Calculated properties

DFT (r2SCAN) predicts that Sc$_{4}$FeAg$_{3}$ (P4/mmm, tetragonal) has a Sc 3d PDOS at E$_{F}$ (states/eV/Sc atom) of 0.85, a Fe 3d PDOS at E$_{F}$ (states/eV/Fe atom) of 1.57 and an Ag 4d PDOS at E$_{F}$ (states/eV/Ag atom) of 0.066.
DFT (r2SCAN) gives NbV$_{2}$Pd$_{9}$ (P4/mmm, tetragonal) an average partial charge on niobium by Bader partitioning of 1.53 e, an average partial charge on vanadium by Bader partitioning of 1.24 e and an average partial charge on palladium by Bader partitioning of -0.45 e.
r²SCAN+rVV10 predicts that Cu2CdSnTe3S (Cm) has a hole effective mass at 14° from the a* axis of 0.24 m₀, a hole band mass in a direction inclined at 14° to [001] of 0.83 m₀ and a m$_{h}$* (∥ b) of 2.0 m₀.
r²SCAN shifted to the HSE06 gap predicts that Ba2V2O7 (P-1) has a zero-frequency electronic refractive index of 1.92, an electronic dielectric constant of 3.68, a 589 nm refractive index of 1.96, a long-wavelength Δn of 0.050, a birefringence value (Δn) at λ = 589 nm of 0.055 and a constringence of 31.